Calculated properties

Task: estimate the r2SCAN result for Ge2PbSn3 (space group #119).
Answer: enthalpy of formation 0.10 eV atom⁻¹

Task: estimate the AM05 result for the Ti-Nb-Ga-Al compound TiNbGaAl (space group #47) (-2% biaxial strain parallel to (100)).
Answer: N(E) within ~0.2 eV of EF 0.559 states/eV per atom and mean carrier speed at the Fermi energy 4.809 10⁵ m/s

Q: What does AK13 give for AuBS2 (space group #4) (lattice fixed to that of AgBS2)?
A: The computed E_gap is 1.16 eV.

Task: estimate the r2SCAN result for Ti6IrBi (space group Pm-3) (+1% biaxial strain in the (001) plane).
Answer: computed E_gap 0.00 eV